Computed values

RPBE + dilute-defect thermodynamics gives an added Sc atom in Al3Sc (Pm-3m) (occupying an Al site after displacing its Al atom) (remark: not checked against measurements; may not be converged with the cell's size) an effective formation energy at low temperature (stoichiometric crystal) of 4.06 eV. CCSD(T)//ωB97X-D3(BJ) gives the gas-phase proton-transfer reaction Ta(CH3)3Cl2 + PH3 → Ta(CH3)3(PH2)Cl + HCl (remark: the same calculation in ωB97M-V missed its lab check on transition metals' reaction enthalpies) a reaction enthalpy at 298 K of 144.4 kJ/mol. RPBE//rev-vdW-DF2 predicts that PH3* on Si-terminated Mo5Si3(110) (remark: the same calculation in rev-vdW-DF2 missed its lab check) has an adsorption energy (negative if bound) of -0.79 eV. ωB97X-D3(BJ) gives the gas-phase abstraction Mo((CH3)3CN)2Cl2 + H → Mo((CH3)3CN)2Cl + HCl a Hirshfeld charge on the Mo in the first product of 0.64 e, a H-Cl distance (new bond in the second product) of 1.28 Å and a H-Cl Mayer bond order (new bond in the second product) of 0.99. r2SCAN with a full core hole gives the O atom (of those within 4 Å) whose 1s level changes most at an O vacancy (charge +2) in amorphous InGaZnO_x (In/Ga/Zn molar ratio 3/2/1) (remark: such values missed their lab check; a learned potential made the glass; some sites aren't minima in HSE06; some sites include a lasting rearrangement of the glass) a shift of the onset of the O K-edge absorption (relative to the same atom without the defect, mean over the 3 sites where it's bonded to 3 In) of -0.79 eV, a shift of the onset of the O K-edge absorption (relative to the same atom without the defect, mean over the 4 sites where it's bonded to 3 In and 1 Ga) of 0.04 eV, a shift of the onset of the O K-edge absorption (relative to the same atom without the defect, mean over the 3 sites where it's bonded to 4 In) of -0.48 eV, a shift of the onset of the O K-edge absorption (relative to the same atom without the defect, mean over the 3 sites where it's bonded to 1 In and 2 Ga) of -0.10 eV, a shift of the onset of the O K-edge absorption (relative to the same atom without the defect, mean over the 5 sites where it's bonded to 1 In, 1 Ga and 1 Zn) of 0.05 eV and a shift of the onset of the O K-edge absorption (relative to the same atom without the defect, mean over the 3 sites where it's bonded to 1 In, 1 Ga and 2 Zn) of -0.33 eV. r2SCAN on r2SCAN+rVV10 geometries predicts that a surface N atom (bonded to 3 Ga, and to Ru of the adsorbate; 0.1 Å below the adsorbate-free surface's top heavy atom) beside reacted RuO4 (split into O3Ru (on Ga and N) and O (on Ga)) on pristine GaN (10-10) facet (coverage = 1.01/nm2) (remark: other products may be lower) has a Bader charge of N (ground state) of -1.44 e and a Bader charge of N (with the core hole, counting its charge) of -1.28 e. r2SCAN+rVV10//rev-vdW-DF2 predicts that SiH2Cl2 adsorbed on Ru/Si-terminated CsCl-type RuSi(110) precovered with 12.3 O per nm² (0.97 nm² of surface per periodic cell) (remark: the same calculation in rev-vdW-DF2 missed its lab check on clean surfaces; the surface itself rearranges; it may split as it lands; an adsorbed state may be short-lived; the layer has a lower arrangement that the search missed; the search may have missed a lower arrangement of the layer; may include a further rebuilding of the surface; it binds differently on the clean surface) has a change in adsorption energy from the clean surface (positive if weaker) of 1.42 eV. RPBE + harmonic transition-state theory on rescaled rev-vdW-DF2 geometries and vibrations predicts that N in-diffusion at Al-terminated Al3Ti(110) (N areal density 1.4 nm⁻², from the energetically preferred site in the top 2.15 Å to that 2.15–5 Å below the surface) (remark: not checked against measurements) has a log10 of the rate constant in s⁻¹ (200 °C) of -2.7, a log10 of the rate constant in s⁻¹ (300 °C) of 0.0 and a log10 of the rate constant in s⁻¹ (400 °C) of 1.9. DD-r2SCAN gives substitutional F on the O site complexed with substitutional Hf on the Si site in low quartz (SiO2) (N↑ − N↓ equivalent to 0 μB at q = +1 and 1 μB at q = 0, higher-lying local minimum at q = 0) (remark: it has rearranged away from the named sites; one charge is never the lowest (negative U)) a mass-weighted displacement ΔQ between the charge states (+1/0) of 17.11 amu^½ Å and a largest displacement of an atom between the charge states (+1/0) of 1.15 Å. r2SCAN meta-GGA gives an O atom (bonded to 3 Ga; to 1 In and 2 Ga without the defect; 2.62 Å from the defect) at interstitial H (charge -1; as a hydroxyl; nearest metals Ga at 2.4 Å, Ga at 2.6 Å, In at 2.7 Å, Ga at 2.9 Å and In at 2.9 Å) in In-Ga-O in the amorphous phase (In:Ga at. ratio 1:2) (remark: not checked against measurements; a learned potential made the glass; metals trap two of the electrons, and in HSE06 such forms are almost never as stable as charge +1; includes a lasting rearrangement of the glass; without the cell's charged background, about 0.2 eV higher per unit of positive charge; with the core hole its sign may differ) an initial-state O 1s binding-energy shift (relative to its element's mean in the defect-free film) of 0.06 eV and an initial-state O 1s binding-energy shift (relative to the same atom without the defect) of -0.14 eV. DD-r2SCAN predicts that substitutional Mg on the Ga site complexed with substitutional N on the As site in GaAs (minimum-energy configuration at every charge state) has a relaxation volume (charge -1, Fermi level at the valence band top) of -23.5 Å³, a relaxation volume (charge -1, Fermi level at the conduction band bottom) of -41.6 Å³, a slope of the formation energy with tensile biaxial strain in the (001) plane (charge -1, Fermi level at the valence band top) of 126 meV/%, a slope of the formation energy with tensile strain under uniaxial stress along [110] (charge -1, Fermi level at the valence band top, minimum over orientations) of 52 meV/% and a slope of the formation energy with tensile strain under uniaxial stress along [110] (charge -1, Fermi level at the valence band top, maximum over orientations) of 72 meV/%. rev-vdW-DF2 gives the decomposition of adsorbed NbF5 to adsorbed NbF4 and adsorbed F on silicon-terminated NbSi2(10-12) with 13.7 preadsorbed silicon atoms per square nanometer (1.53 nm² of surface per periodic cell) (remark: this method missed its lab check on clean surfaces' barriers; the layer has a lower arrangement that the search missed) an energy of the transition state relative to the gas-phase reactant of -0.79 eV and an energy of the transition state less that on the clean surface, both relative to the gas of -0.09 eV.